{"compound": "La2Ti3O9", "space_group": "P-1", "method": "DFT-r2SCAN", "number of electrons in occupied 2p states per O atom": 4.8, "centre of gravity of the occupied O 2p states with respect to the top of the valence band [eV]": -1.88}
{"compound": "Ba5Au4Zn", "space_group": "P4/mmm", "method": "DFT-r2SCAN", "shear modulus [GPa]": 14.8, "Young's modulus E [GPa]": 38.6, "ν": 0.31, "mass per unit volume [g/cm3]": 7.96, "K [GPa]": 33.2, "A^U": 0.04}